Simulation summary

rev-vdW-DF2 predicts that the band of the O-H stretch of OH bonded to Si (one mode per cell) at the reacting site before the step O-H* + SiMe3(NMe2) → O-SiMe3* + HNMe2 on amorphous SiO2 after drying (1.4 free OH/nm², with strained, exposed Si) (1.5 nm² surface cell) (remark: one small patch, and a learned potential made the glass) has a mean length of the bonds involved in the stretch of 0.970 Å.

r2SCAN+rVV10 predicts that the band of the symmetric N-H stretch of weakly hydrogen-bonded NH2 bonded to Si (4 modes per cell) at the reacting site before the step N-H* + SiMe3(NMe2) → N-SiMe2(NMe2)* + CH4 on β-Si3N4(0001) with NH2 and NH coverages of 6.0 and 6.0 nm⁻² (1.5 nm² surface cell) has a mean length of the bonds involved in the stretch of 1.011 Å, a longitudinal interatomic force constant (Cartesian IFC) of the bond of 41.8 eV/Å² and a hydrogen-bonded H···N separation of 2.24 Å.

rev-vdW-DF2 gives the band of the antisymmetric C-H stretch of CH3 bonded to C (6 modes per cell) at the reacting site after the step O-H* + Hf(NEtMe)4 → O-Hf(NEtMe)3* + HNEtMe on Si(100)-2×1 saturated with one OH and one H per dimer (OH groups aligned on one side of the row) (1.2 nm² surface cell) (remark: the product may have lower forms) a mean length of the bonds involved in the stretch of 1.102 Å.

DFT-PBEsol gives the band of the symmetric Mo-F stretch of F bonded to Mo (mixed with the Al-O stretch of OH bonded to two Al; bend of OH bonded to two Al; one mode per cell) at the reacting site after the step O-H* + MoF6 → O-MoF5* + HF on hydroxylated α-Al2O3(0001) surface with 15.3 bridging OH groups per nm² (1.4 nm² surface cell) (remark: the product may have lower forms) a mean length of the bonds involved in the stretch of 1.866 Å.

rev-vdW-DF2 predicts that the band of the Si-Si stretch of SiH2 bonded to two Si (mixed with the motion of the slab's own bonds; Si-Si stretch of SiH2 bonded to Si; one mode per cell) at the reacting site after the step Si2H6(g) → Si2H5* + H* (at the two atoms of one dimer (bare Si and bare Si)) on clean Si0.75Ge0.25(001)-2×1 (2.4 nm² surface cell) (remark: the product may have lower forms) has a mean length of the bonds involved in the stretch of 2.353 Å.

r2SCAN+rVV10 predicts that the band of the S-C stretch of CH2 bonded to C and S (mixed with the skeletal bend at CH2 bonded to C and S; one mode per cell) at the reacting site after the step EtSH → SEt* + H* (EtSH dissociates at a bond to H) on adsorbate-free Co(0001) (0.8 nm² surface cell) (remark: the product may have lower forms) has a mean length of the bonds involved in the stretch of 1.850 Å, a longitudinal interatomic force constant (Cartesian IFC) of the bond of 7.3 eV/Å² and a contribution of the assigned motion to the band of 50 %.

r2SCAN+rVV10 gives the band of the Ga-H stretch of GaH bonded to three N (9 modes per cell) on GaN(0001), with H on three in four of the top Ga atoms (1.0 nm² surface cell) (remark: the slab has an unscreened polarization field) a mean length of the bonds involved in the stretch of 1.548 Å and a longitudinal interatomic force constant (Cartesian IFC) of the bond of 13.1 eV/Å².

rev-vdW-DF2 predicts that the band of the Si-H stretch of SiH bonded to two C and Si (2 modes per cell) at the reacting site before the step CH3(g) + H* → CH4(g) (at a surface Si atom) on H-covered 3C-SiC(001)-2×1 (1.5 nm² surface cell) has a mean length of the bonds involved in the stretch of 1.497 Å.

DFT-PBEsol gives the band of the Ru-O stretch of O bonded to Mo and Ru (one mode per cell) at the reacting site after the step MoO2Cl2 → MoOCl2* + O* on adsorbate-free Ru(0001) (1.0 nm² surface cell) (remark: the product may have lower forms) a mean length of the bonds involved in the stretch of 2.075 Å.

rev-vdW-DF2 gives the band of the Hf-F stretch of F bonded to Hf (6 modes per cell) on fluorinated monoclinic HfO2(-111), with 18.3 F per nm² (1.3 nm² cell) a mean length of the bonds involved in the stretch of 1.900 Å.

DFT-PBEsol predicts that the band of the antisymmetric Si-C stretch of CH3 bonded to Si (mixed with the rock of CH3 bonded to Si; one mode per cell) at the reacting site after the step O-H* + SiMe3(NMe2) → O-SiMe3* + HNMe2 on hydroxylated MgO(111), with 13.1 bridging OH per nm² (0.9 nm² surface cell) (remark: the product may have lower forms) has a mean length of the bonds involved in the stretch of 1.895 Å.

r2SCAN+rVV10 gives the band of the O-H stretch of weakly hydrogen-bonded OH bonded to three In (the lower in wavenumber of 2 such; one mode per cell) at the reacting site after the step O-H* + HfCl4 → O-HfCl3* + HCl on In2O3(111) (bixbyite, hydroxylated, 3.4 bridging OH/nm²) (1.8 nm² surface cell) (remark: the product may have lower forms) a mean length of the bonds involved in the stretch of 0.975 Å, a longitudinal interatomic force constant (Cartesian IFC) of the bond of 43.8 eV/Å² and a hydrogen-bonded H···Cl separation of 2.26 Å.